When Ge:Ga (Fd-3m, [Ga] = 8.1×10²⁰ cm⁻³, 1.85% of Ge sites) (neutral dopants on a regular lattice, r2SCAN cell of the dopant-free crystal, SOC off, L valley used for the CBM) is calculated with r²SCAN (remark: the same calculation in HSE06 missed its lab check), the shift of the absorption onset to higher energy on adding as many holes to the rigid bands of the undoped host is 0.677 eV, the optical effective mass m*_opt (undoped host, rigid bands, same hole concentration) is 0.293 mₑ and the unscreened free-carrier plasma energy from rigid emptying of the undoped host's valence bands to the same hole concentration is 1.95 eV.
We ran HSE06 on r2SCAN geometries on Ge-doped InGaZnO4 (R3m, 11.1% of In sites substituted, 1.4×10²¹ cm⁻³) (ordered uncharged dopants in a crystal with separate gallium and zinc layers, r2SCAN-optimized lattice of the undoped material, spin-orbit effects ignored) (remark: this method missed its lab check) and found that its BM shift (undoped host, RBA, same electron density n) is 1.341 eV, its electron effective mass from the plasma frequency (undoped host, rigid bands, same n) is 0.455 mₑ and its bare plasma energy for the same number of electrons in the rigid bands of the undoped host is 2.03 eV.